I2 S2 Zr1 in C2/m, sheet, 4 layers thick / HISS+SOC / calculated band gap: 2.5 eV
Ga1 La6 Sb2(10-10) slab in P-62m, 22.1 Å thin film / DFT (PBEsol) / calculated band gap: 0.0 eV
Al8 Cu2 Ni2 Ru3 W1 in Fmmm / HISS+SOC / calculated band gap: 0.0 eV
Au2 Br1 I1 in P4_2cm, sheet, 4 layers thick / HSE06+D3(BJ) / calculated band gap: 1.2 eV
InGa2Al2P3Sb2 in C2 / HSE06 hybrid DFT / calculated band gap: 1.2 eV
Al1 Fe1 Hf1 Rh1, (110) film, approximately 9 Å thick, with In on the outermost Al sites / HSE06 hybrid DFT / calculated band gap: 0.0 eV
Nb3 Ta1 Ti2(1 0 0) slab in P-1, 10.4 Å thin film / HSE06 hybrid DFT / calculated band gap: 0.0 eV
In5 N1 P4 in R3m / HISS / calculated band gap: 0.2 eV
C1 Ga2 Nb3(0 0 1) slab in P4_132, 5.3 Å thin film / WC / calculated band gap: 0.0 eV
Ag1 Co4 Nb1 in F-43m / rMGGAC / calculated band gap: 0.0 eV
In1 K1 Se1 in Cmcm / r²SCAN+D3(BJ) / calculated band gap: 0.3 eV
Al2 La1 Y4 in R-3m / WC / calculated band gap: 0.0 eV
Pt1 S2(0 0 1) slab in Fd-3m, 10.0 Å thin film / HISS+SOC / calculated band gap: 1.4 eV; vs experimental value: bulk Pt1 S2 (P-3m1): band gap = 0.95 eV
Ba1 Ge1 Pd1(1 1 0) slab in P2_13, 14.3 Å thin film / HISS / calculated band gap: 0.0 eV
Rb2N3I in P4/mbm, (100) surface, 12.4 Å film / HSE06 hybrid DFT / calculated band gap: 4.9 eV
TiNbC in R3m / HSE06 hybrid DFT / calculated band gap: 0.0 eV